Computed values

crystal, symmetry, case, method, remark, result
Zn4BeS5, I-4m2, "zinc vacancy (V(Zn)), 4e (0, 0, 0.2)", r2SCAN with HSE06 band edges, further charges may be stable, transition level above valence band (+3/+2) 0.03 eV; transition level below conduction band (+3/+2) 3.72 eV; transition level above valence band (-1/-2) 1.24 eV; transition level below conduction band (-1/-2) 2.51 eV
alpha-quartz SiO2, -, pair made of a fluorine substitutional on oxygen and the silicon vacancy (F(O)–V(Si)), PBE0, the host may rearrange around v_Si(-2), binding energy (positive if they attract) (F_O(+1) + v_Si(-2) → F_O–v_Si(-1)) 5.26 eV